DFT results

We ran LDA on HgZn3Se4 (P-43m) and found that its lowest zone-center optical phonon frequency (negative if imaginary) is 36.76 cm-1.
When KNbSe3 (R-3) is calculated with GGA-PBEsol, the lowest zone-center optical phonon frequency (negative if imaginary) is 46.60 cm-1.
We ran GGA-PBEsol on Al2PtTi6 (P-62m) and found that its lowest zone-center optical phonon frequency (negative if imaginary) is 108.3 cm-1.
When Au3PtSr2 (R-3m) is calculated with MACE-MPA-0 (machine-learned potential), the lowest zone-center optical phonon frequency (negative if imaginary) is 48.24 cm-1.